Calculated properties

compound & symmetry & system & theory & density of states within about 0.2 eV of the Fermi level [states/eV per atom] \\
\hline
Zr₃Ta₂C₅ & C2/m & (100) slab, 18.7 Å thick & r2SCAN & 0.356 \\
WMo₂ReS₈ & Cm & nanosheet, 2 monolayers & rev-vdW-DF2 & 0.511 \\
La₈Al₂Ge & C2/m & (001) slab, 20.1 Å thick & r2SCAN+SOC & 0.910 \\
CuSbSe & Pmn21 & - & vdW-DF-cx & 0.331 \\